Computed values

[rev-vdW-DF2] CH3CHCH2 on the Al-terminated (100) surface of NiAl (remark: this method missed its lab check on binding energies): harmonic free energy of adsorption at 10 Pa (200 °C) = -0.41 eV, harmonic free energy of adsorption at 10 Pa (300 °C) = -0.15 eV, harmonic free energy of adsorption at 10 Pa (400 °C) = 0.12 eV
[r2SCAN+rVV10//rev-vdW-DF2] CH3OH on aluminum-terminated D0₂₃-structured ZrAl3(110) (remark: the same calculation in rev-vdW-DF2 missed its lab check on binding energies): harmonic free energy of adsorption at 10 Pa (200 °C) = 0.31 eV, harmonic free energy of adsorption at 10 Pa (300 °C) = 0.55 eV, harmonic free energy of adsorption at 10 Pa (400 °C) = 0.78 eV
[optB88-vdW//rev-vdW-DF2] CF2CCHCCF adsorbed on θ-CuAl2(101) (Al/Cu-terminated) (remark: the same calculation in rev-vdW-DF2 missed its lab check on binding energies): harmonic free energy of adsorption at 10 Pa (200 °C) = -2.40 eV, harmonic free energy of adsorption at 10 Pa (300 °C) = -2.07 eV, harmonic free energy of adsorption at 10 Pa (400 °C) = -1.75 eV
[RPBE//rev-vdW-DF2] Rh(100) with adsorbed RhCl(CO)2 (remark: the same calculation in rev-vdW-DF2 missed its lab check on binding energies; some starts fell apart, so it may be short-lived): harmonic free energy of adsorption at 10 Pa (200 °C) = -1.08 eV, harmonic free energy of adsorption at 10 Pa (300 °C) = -0.81 eV, harmonic free energy of adsorption at 10 Pa (400 °C) = -0.53 eV
[r2SCAN+rVV10//rev-vdW-DF2] Al(N(CH3)2)2F adsorbed on Al-terminated Ni2Al3(10-11) (remark: the same calculation in rev-vdW-DF2 missed its lab check on binding energies): harmonic free energy of adsorption at 10 Pa (200 °C) = -1.97 eV, harmonic free energy of adsorption at 10 Pa (300 °C) = -1.65 eV, harmonic free energy of adsorption at 10 Pa (400 °C) = -1.33 eV